- cubic MnNi7 in Fm-3m, pressure: 4 GPa: r2SCAN net spin moment 1.04 Bohr magnetons per atom
- tetragonal CaRuFeP2 in I-4m2, lattice parameters set to SrRuFeP2 values: PBEsol+DMFT maximum PM-phase persistent d-shell moment 0.276 μB, largest equal-time local magnetic moment of any d shell 1.736 μB, QP mass enhancement 1.295
- Co3PdTe8 in C2/m, -0.8% uniaxial strain along [010]: r2SCAN volume 23.7 Å^3/atom
- cubic ZnSe in Fm-3m: PET-MAD-S 1.6 (machine-learned potential) formation energy from the elements -0.55 eV/atom; vs experiment: ZnSe (F-43m): formation enthalpy -163 kJ/mol (298 K)